DFT results

1. Cu2ScAlO4 in P-3m1: r²SCAN energy offset between the first and second valence bands 0.00 eV
2. Cs7SbH2Br2 in Imm2: r²SCAN+rVV10 energy offset between the first and second valence bands 0.25 eV
3. C₁₂H₂₆N₈O₁₀Pt in P1̄: r²SCAN+rVV10 energy offset between the first and second valence bands 0.00 eV
4. Pr₄Si₂O₇Se₃ in I4₁/amd: r²SCAN energy offset between the first and second valence bands 0.10 eV
5. HgGe(PO4)2 in C2/m: r²SCAN energy offset between the first and second valence bands 0.62 eV
6. K2La(NO3)5·2H2O in Fdd2: r²SCAN energy offset between the first and second valence bands 0.00 eV
7. CsLiTiF₆ in Pbcn: r²SCAN energy offset between the first and second valence bands 0.00 eV
8. Ga₂TeS₂ in Cc: r²SCAN+rVV10 energy offset between the first and second valence bands 0.00 eV
9. disodium cyanamide in C2/m: r²SCAN energy offset between the first and second valence bands 0.10 eV
10. Ca2SiS4 in Pnma: r²SCAN energy offset between the first and second valence bands 0.00 eV
11. BaAg₂SiTe₂Se₂ in Fmm2: r²SCAN+rVV10 energy offset between the first and second valence bands 1.15 eV
12. AgZnScF6 in P-31c: r²SCAN energy offset between the first and second valence bands 0.00 eV